Relaxed structures from a DFT study of the aqueous cleavage of the Si-O bond of Si(OH)2-O in the ring Si(OH)2O(SiH2O) (a cluster model of strained SiO2) by H3PO4; 3 further explicit waters

They can include metastable forms and fragments. Learned potentials proposed many of the starting structures.

An intermediate (13 H, 11 O, 1 P and 2 Si atoms, singlet), relaxed in B3LYP-D4 in a continuum of water:
27
pbc="F F F"
O -0.317 1.911 -1.49
Si 0.406 0.42 -1.635
O 0.232 -0.518 -2.984
O 2 1.092 -2.142
Si 2.907 0.61 -0.88
O 1.473 -0.104 -0.267
O -2.678 -1.398 0.54
P -1.705 -1.653 -0.675
O -0.934 -0.318 -0.827
O -0.646 -2.748 -0.214
O -2.441 -2.148 -1.855
O 0.707 -1.356 1.742
O -1.462 0.076 2.353
O -1.295 2.427 1.075
H 0.234 2.648 -1.795
H 0.927 -0.393 -3.647
H 3.93 -0.411 -1.163
H 3.394 1.669 0.021
H -2.28 -0.85 1.287
H -0.032 -0.827 2.151
H -0.099 -2.465 0.559
H 1.205 -0.618 0.617
H 1.35 -1.57 2.436
H -1.387 0.981 1.936
H -1.854 0.203 3.231
H -0.674 3.059 1.468
H -0.962 2.277 0.16
